Crystal & Space group & System & Functional & Remark & Result \\
\hline
reaction AlH(dmap)* → Al(dmap)* + H* on Al/Cu-terminated η2-CuAl(001) (axes b < c < a) & - & dmap: 1-dimethylamino-2-propoxide & harmonic transition-state theory on optB88-vdW//rev-vdW-DF2 & the same calculation in rev-vdW-DF2 missed its lab check on barriers & log10 of the forward rate constant in s⁻¹ (200 °C) 5.9; log10 of the forward rate constant in s⁻¹ (300 °C) 7.2; log10 of the forward rate constant in s⁻¹ (400 °C) 8.1; log10 of the backward rate constant in s⁻¹ (300 °C, per site at unit coverages) 9.1 \\
corundum (Al$_{2}$O$_{3}$) & - & C–Cl defect pair (C$_{\mathrm{Al}}$–Cl$_{\mathrm{O}}$), charge +1, spin 1/2, about C1 symmetry, nucleus: O with 1 C at 1.41 Å and 3 Al at 1.90 to 2.17 Å, 1.41 Å from the atom with the most spin & DD-PBE0 on HSE06 geometries & - & isotropic ¹⁷O hyperfine coupling a -31.8 MHz; axial ¹⁷O hyperfine coupling b (A∥ = a + 2b) -11.6 MHz; quadrupole coupling eQVzz/h of ¹⁷O -7.95 MHz; net spin on the atom (in its Voronoi cell) 0.057 electrons \\
amorphous InGaZnO4 (cooled at 3 K/ps) & - & In atom (with a share of the trapped electrons; neighbours O at 2.12, 2.22, 2.27 and 2.33 Å; nearest metal In at 2.86 Å; 1.78 Å from the defect) at an O vacancy holding one H (charge -1; as H on metal; the missing O was bonded to 2 In and 1 Zn; nearest metals In at 1.8 Å, In at 1.9 Å, Zn at 2.2 Å, Ga at 3.3 Å and Zn at 3.5 Å) & LAK on r2SCAN geometries & such values missed their lab check, which had only other elements; a learned potential made the glass; it may ionize in a larger cell; metals trap two of the electrons, and in HSE06 such forms are almost never as stable as charge +1 & quadrupole coupling C_Q of ¹¹⁵In -211 MHz; field-gradient asymmetry η 0.58 \\
sinoite (Si$_{2}$N$_{2}$O) & - & Ni incorporated on the Si sublattice (Ni$_{\mathrm{Si}}$), total spin moment of 4 μB in the 0 charge state and 3 μB in the -1 charge state & HSE & the spin is unsure; from an extrapolated curve; such barriers missed their lab check, and real ones can be far lower & classical capture barrier from the configuration-coordinate curves (hole capture at charge -1) 0.07 eV \\
amorphous Y2Si2O7 & - & one Kr atom, at one cell's bottleneck, in a ring of 4 Y, 1 Si and 5 O atoms, centred 1.51 Å from the nearest atom of the undisturbed glass, closest contact Kr to O 2.53 Å, at the transition state & r2SCAN+rVV10 & a learned potential made the glass; bonds of the glass change; counted from a lower form of the glass; a lower path may be missing & harmonic wavenumber of the guest with the glass held still (highest mode) 220 cm-1; harmonic wavenumber of the guest with the glass held still (2nd highest mode) 140 cm-1 \\
amorphous In-Ga oxide (In:Ga = 1:2) & - & O atom (bonded to 1 In and 2 Ga; 2.93 Å from the defect) at an O vacancy (charge 0; the missing O was bonded to 1 In and 2 Ga; nearest metals Ga at 1.2 Å, In at 2.2 Å, Ga at 2.6 Å, Ga at 2.8 Å and Ga at 3.5 Å) & r²SCAN & such values missed their lab check; a learned potential made the glass & quadrupole coupling C_Q of ¹⁷O 4.99 MHz; field-gradient asymmetry η 0.12 \\
a-InZnO (In:Zn = 1:1) & - & O atom (neighbours In at 2.15 Å (which has 6 O), In at 2.15 Å (5 O), Zn at 2.19 Å (4 O), In at 2.20 Å (5 O)), pristine structure from quench run 6, 1 eV line broadening, absolute energy scale set by the measured peak of ZnO & r2SCAN with half a core hole & not checked against measurements; a learned potential made the glass & peak cross-section of the O K-edge absorption (1st of 4 peaks) 0.75 Mb; peak cross-section of the O K-edge absorption (2nd of 4 peaks) 0.80 Mb; peak cross-section of the O K-edge absorption (3rd of 4 peaks) 1.07 Mb; peak cross-section of the O K-edge absorption (4th of 4 peaks) 0.36 Mb \\
Mn atom dissolved interstitially in amorphous HfO$_{2}$ & - & ε$_{F}$ = E$_{g}$/2, referenced to the VBM & r2SCAN+rVV10 on r2SCAN geometries & not checked against measurements; a learned potential made the glass & most stable charge state 2 e \\
AlN & - & Ga–N defect pair (Ga$_{\mathrm{Al}}$–N$_{\mathrm{i}}$), charge +1, spin 1, about Cs symmetry, nucleus: N with 1 N at 1.27 Å and 2 Al at 1.88 Å, part of the defect, 1.27 Å from the atom with the most spin & PBEsol on HSE06 geometries & - & isotropic ¹⁴N hyperfine coupling a 4.60 MHz; axial ¹⁴N hyperfine coupling b (A∥ = a + 2b) 10.1 MHz; quadrupole coupling eQVzz/h of ¹⁴N -1.04 MHz; net spin on the atom (in its Voronoi cell) 0.726 electrons \\
the reaction SiH3Cl* → SiH2Cl* + H* on Si-terminated C54-TiSi2(111) precovered with 5.9 I per nm² & - & 1.36 nm² cell & harmonic transition-state theory on r2SCAN+rVV10//rev-vdW-DF2 & the same calculation in rev-vdW-DF2 missed its lab check on clean surfaces' barriers; the layer has a lower arrangement that the search missed; the saddle has no imaginary mode on a rigid slab; the surface itself rearranges; the layer rearranges into a higher form than its reference, and a lower one may exist & log10 of the forward rate constant in s⁻¹ (200 °C) 6.5; log10 of the forward rate constant in s⁻¹ (300 °C) 7.2; log10 of the forward rate constant in s⁻¹ (400 °C) 7.7 \\
transition state for the gas-phase protolysis reaction WOCl$_{4}$ + PH$_{3}$ → WO(PH$_{2}$)Cl$_{3}$ + HCl & - & on the singlet potential energy surface & ωB97X-D3(BJ) & - & H-Cl distance (forming bond) 1.55 Å; H-Cl Mayer bond order (forming bond) 0.47 \\
Sb-site-doped InSb (F-43m) with 2.3×10²⁰ S atoms per cm³ (1.56% of that sublattice) & - & ordered neutral dopants, r2SCAN+rVV10 lattice parameters of the pristine host, spin-orbit coupling neglected & LAK on r2SCAN geometries & the same calculation in HSE06 missed its lab check & calculated change in the band gap (undoped host with as many electrons in jellium) -0.003 eV \\
aqueous conversion of [In(C6H4O2)3]³⁻ (distorted octahedral, singlet, ligand bound by 6 phenolic O) to [In(C6H4O2)2(C6H5O2)(OH)]³⁻ (octahedral, singlet, ligand bound by 5 phenolic O, protonated at phenolic O) & - & balanced by liquid water; ligand, in any protonation state: catecholate & PBE0-D3(BJ)/SMD//B3LYP-D4 with no outer waters & not checked against measurements & standard Gibbs energy change at 25 °C 28.5 kJ/mol \\
the transition state of the gas-phase silylation Cu(dmap)2 + SiH2Cl2 → Cu(SiHCl2)(dmap) + Hdmap & - & doublet path, step 2 of 2; Hdmap: 1-dimethylamino-2-propanol, dmap: 1-dimethylamino-2-propoxide & ωB97X-D3(BJ) & - & H-O distance (bond that the reaction forms) 1.02 Å; H-O Mayer bond order (bond that the reaction forms) 0.75 \\
ordered Hf$_{0.5}$Zr$_{0.5}$O$_{2}$ & Pc & N incorporated on the O sublattice (N$_{\mathrm{O}}$), at an O site coordinated by 2 Hf and 2 Zr (mean distance 2.19 Å), magnetic moment 0 μB in charge state +7 and 1 μB in charge state +6, metastable configuration in charge state +6 & HSE & it has rearranged away from the named sites; one charge is never the lowest (negative U); an unsure charge correction; a lower structure may be missing; from an extrapolated curve; such barriers missed their lab check, and real ones can be far lower & classical capture barrier from the configuration-coordinate curves (electron capture at charge +7) 0.20 eV; Marcus capture barrier (electron capture at charge +7) 0.13 eV \\
Pca2₁ ZrO$_{2}$ with Y on 3.12% and V on 3.12% of the cation sites & - & all stresses relaxed to zero, one SQS model Zr$_{30}$YVO$_{64}$, homogeneous (not domain-wall) switching with polar and spacer layers swapped & r²SCAN & not checked against measurements & switching barrier 24.4 meV per formula unit; energy of the reversed state relative to the start, with the dopants left in place -0.5 meV per formula unit; spontaneous polarization (half the charge switched along c) 45.8 μC/cm² \\
anatase TiO$_{2}$ & I4$_{1}$/amd & diffusion of O-site S via O vacancies, path: the lowest for long-range travel, charge +2 & r²SCAN & a rival form or path lies close; not checked against measurements & migration barrier at a hydrostatic volume change of -1.5% 2.078 eV; migration barrier at a hydrostatic volume change of +1.5% 1.938 eV; migration barrier at -2% biaxial strain in the (001) plane 1.878 eV; migration barrier at +2% biaxial strain in the (001) plane 2.050 eV; migration barrier at -1% strain under uniaxial stress along [100] in the most favourable orientation 1.933 eV; migration barrier at +1% strain under uniaxial stress along [100] in the most favourable orientation 1.990 eV \\
O vacancy plus H close to the interface between orthorhombic-phase Hf$_{0.5}$Zr$_{0.5}$O$_{2}$(100) and amorphous SiO$_{2}$ & - & in o-Hf$_{0.5}$Zr$_{0.5}$O$_{2}$, 1.8 Å away from interface 2 & HSE & one site in one model & net spin moment (charge state +1) 0.00 μB; length of the H atom's shortest bond, to Hf (charge state +1) 2.033 Å; intrinsic atomic orbital (IAO) charge of the H atom (charge state +1) -0.34 e \\
clean CoO(100) surface & - & reaction Co* + HfCl4(g) → [1 Hf in Co's place, with 2 Cl adsorbed]* + CoCl2(g) at a top Co atom (originally bonded to 5 O), periodic surface cell, 1.42 nm² in area & r2SCAN+rVV10 & not checked against measurements & reaction energy of the conversion -1.76 eV \\
one He atom on free-standing monolayer h-BN with a 13-atom hole (the three rings about one B) whose 9 rim atoms each carry one H & - & in its physisorption well & HSE06-D3(BJ) on r2SCAN+rVV10 geometries & - & calculated gap between the filled and empty levels at Γ (in a periodic sheet of 92 atoms) 5.73 eV \\
HfSiO$_{4}$ & I4$_{1}$/amd & Y–vacancy defect pair (Y$_{\mathrm{Hf}}$–V$_{\mathrm{O}}$), charge 0, spin 1/2, about Cs symmetry, nucleus: O with 1 Si at 1.62 Å and 2 Hf at 2.22 to 2.24 Å, 1.62 Å from the atom with the most spin & DD-PBE0 on HSE06 geometries & this charge is never the stable one & isotropic ¹⁷O hyperfine coupling a -57.6 MHz; axial ¹⁷O hyperfine coupling b (A∥ = a + 2b) -14.2 MHz; quadrupole coupling eQVzz/h of ¹⁷O 3.66 MHz; net spin on the atom (in its Voronoi cell) 0.088 electrons \\
the gas-phase oxidative addition Ru(CH3)Cp(CO) + Cl2 → Ru(CH3)CpCl2(CO) & - & - & PBE0-D3(BJ)//ωB97X-D3(BJ) & the same calculation in ωB97M-V missed its lab check on transition metals' reaction enthalpies & reaction enthalpy at 298 K -255.5 kJ/mol \\
the reaction CoCp(CO)2* → Co(CO)2* + (Cp)* on Si-terminated CoSi2(111) precovered with 6.1 I per nm² & - & 1.49 nm² cell & r2SCAN+rVV10//rev-vdW-DF2 & the same calculation in rev-vdW-DF2 missed its lab check on clean surfaces' barriers; the layer rearranges into a higher form than its reference, and a lower one may exist; the search may have missed a lower arrangement of the layer; a lower path may have been missed; only an estimate, as no saddle converged; DFT didn't follow the whole path & activation barrier from the adsorbed reactant 1.57 eV; energy of the transition state relative to the gas-phase reactant 0.98 eV \\
initially bare m-WO$_{3}$(001) after substitution of 1.8 O/nm² by 2 F per O removed & - & reaction O(surface) + F2(g) → 2 F(surface) + 1/2 O2(g), periodic surface cell, 1.08 nm² in area & HSE06//r2SCAN+rVV10 & not checked against measurements & mean reaction energy (from zero up to this coverage) -3.67 eV \\
monoclinic ZrO$_{2}$ & P2$_{1}$/c & La–Ti defect pair (La$_{\mathrm{Zr}}$–Ti$_{\mathrm{Zr}}$), charge 0, spin 1/2, about C1 symmetry, nucleus: O with 3 Zr at 2.06 to 2.14 Å, 2.68 Å from the atom with the most spin & HSE & a lower, rearranged state exists & principal ¹⁷O hyperfine value (smallest in size) -1.11 MHz; principal ¹⁷O hyperfine value (middle in size) -1.29 MHz; principal ¹⁷O hyperfine value (largest in size) -15.0 MHz; core-polarization part of the isotropic ¹⁷O hyperfine coupling 3.67 MHz \\
a-GaZnO (Ga:Zn = 1:2) & - & O atom (bonded to 1 Ga and 2 Zn; 2.51 Å from the defect) at interstitial H (charge -1; as a hydroxyl; nearest metals Zn at 2.5 Å, Zn at 2.6 Å, Ga at 2.7 Å, Zn at 2.7 Å and Ga at 2.7 Å) & r²SCAN & not checked against measurements; a learned potential made the glass; metals trap two of the electrons, and in HSE06 such forms are almost never as stable as charge +1; includes a lasting rearrangement of the glass; without the cell's charged background, about 0.2 eV higher per unit of positive charge; with the core hole its sign may differ & initial-state O 1s binding-energy shift (relative to its element's mean in the defect-free film) -0.36 eV; initial-state O 1s binding-energy shift (relative to the same atom without the defect) -0.23 eV \\
Ga adatom on a free-standing 1H-WSe$_{2}$ monolayer with a nearest-neighbour Se divacancy in the top layer & - & at the highest point of the minimum-energy path through the sheet & r2SCAN+rVV10 & - & deformation energy of the sheet 3.86 eV \\
Ta(CH$_{3}$)(NH$_{3}$)Cl$_{2}$* → Ta(NH$_{3}$)Cl$_{2}$* + CH$_{3}$* on the N-terminated ε-TaN(10-11) surface & - & - & harmonic transition-state theory on optB88-vdW//rev-vdW-DF2 & the same calculation in rev-vdW-DF2 missed its lab check on barriers & log10 of the forward rate constant in s⁻¹ (200 °C) 7.7; log10 of the forward rate constant in s⁻¹ (300 °C) 8.7; log10 of the forward rate constant in s⁻¹ (400 °C) 9.5 \\
substitutional Co atom in the top layer of Ru(10-10) & - & - & BEEF-vdW on rescaled rev-vdW-DF2 geometries & the same calculation in rev-vdW-DF2 missed its lab check on pure metals; its moment differs between functionals, so its structure may too; reference state: its moment differs between functionals, so its structure may too; reference state: a lower magnetic state may have been missed & segregation energy (from the like site 4.6 Å deep, negative if this site is favored) -0.44 eV \\
wurtzite BeO & P6$_{3}$mc & Au incorporated on the Be sublattice (Au$_{\mathrm{Be}}$) & DD-RSH-CAM & spin-orbit coupling matters here, and is left out; less sure for a partly filled d or f shell; the host's gap may be too wide; this method missed its lab check & transition level above valence band (-1/-3) 9.51 eV; transition level below conduction band (-1/-3) 2.15 eV \\
Re(0001) (clean surface) & - & ordered monolayer of the thiol C6H6S (R-SH → RS* + ½ H2, R = phenyl), coverage 3.81 molecules nm⁻², 2 per surface cell & r2SCAN+rVV10 on rev-vdW-DF2 geometries & not checked against measurements; a ring has leant over, and binds through its carbons & reaction energy per molecule (from the uncoated surface and the gas, negative if favourable) -2.73 eV \\
4H-SiC & - & O–S defect pair (O$_{\mathrm{C}}$–S$_{\mathrm{C}}$), 4H polytype, charge +1, spin 1/2, on the hexagonal site of C and the hexagonal site of C, about C1 symmetry, nucleus: Si with 1 O at 1.81 Å and 3 C at 1.84 to 1.87 Å, with the most spin & HSE & probably depends on the cell's size; sensitive to the k-mesh; rough, as it's sensitive to the k-mesh; the isotropic part lacks core polarization & principal ²⁹Si hyperfine value (smallest in size) -4.32 MHz; principal ²⁹Si hyperfine value (middle in size) -5.59 MHz; principal ²⁹Si hyperfine value (largest in size) -38.6 MHz \\